Calculated properties

CsFeMo2O8 in P-3, neutral Fe-on-Mo antisite, 36-atom cell
functional: AM05
remark: not the ground state; doubtful
calculated largest Eg near the Fermi energy: 0.589 eV

CdAs2 in Pna2_1, neutral cadmium vacancy, 24-atom cell
functional: HSE
calculated largest Eg near the Fermi energy: 1.324 eV
calculated occupied-unoccupied gap: 0.000 eV
experiment: undoped CdAs2 (I4122): band gap = 1.0 eV (298 K)

SiO2 in C2/m, arsenic substitutional on silicon (site 1 of 3), 1 in 12
functional: BEEF-vdW
calculated largest Eg near the Fermi energy: 2.412 eV
calculated occupied-unoccupied gap: 0.941 eV
experiment: undoped SiO2 (phase not stated): band gap = 8.8 eV

Al3Ga2InP6 in P3m1, neutral antisite aluminum on the indium sublattice, 48-atom cell
functional: DSH
calculated largest Eg near the Fermi energy: 2.333 eV
calculated occupied-unoccupied gap: 2.333 eV

Ga3Pb3Ge2SbO14 in P321, scandium substitutional on lead, 1 in 6
functional: HSE
calculated largest Eg near the Fermi energy: 4.053 eV
calculated occupied-unoccupied gap: 0.000 eV

Sr7H12Br2 in P-6, neutral hydrogen vacancy (14-fold site), 63-atom cell
functional: DD-r2SCANH
calculated largest Eg near the Fermi energy: 2.695 eV
calculated occupied-unoccupied gap: 2.468 eV
total spin magnetic moment of the cell: 1 μ_B
maximum local spin moment: 0.026 μ_B

Cu3N in Pm-3m, sodium substitutional on copper, 1 in 24
functional: r²SCAN
calculated largest Eg near the Fermi energy: 0.224 eV
calculated occupied-unoccupied gap: 0.224 eV
experiment: undoped Cu3N (Pm-3m): band gap = 1.75 eV

Ba3SiO5 in I4/mcm, tungsten substitutional on silicon, 1 in 4
functional: HISS
calculated largest Eg near the Fermi energy: 2.944 eV
calculated occupied-unoccupied gap: 2.944 eV